Simulation summary

Task: estimate the r²SCAN ΔSCF on r²SCAN+rVV10 geometries result for a surface Ir atom (bonded to 9 Ir, and to S of the adsorbate; 0.1 Å above the adsorbate-free surface's top heavy atom; one of 3 alike) beside adsorbed atomic S on bare Ir(111) (coverage 0.98 per nm²).
Answer: core-level Ir 4f7/2 binding energy (from the Fermi level, calibrated to one measured line) 60.56 eV, core-level Ir 4f7/2 binding-energy shift (relative to the substrate's own line) -0.25 eV, initial-state part of the Ir 4f7/2 shift (relative to the substrate's own line) -0.33 eV and final-state (screening) part of the Ir 4f7/2 shift (relative to the substrate's own line) 0.08 eV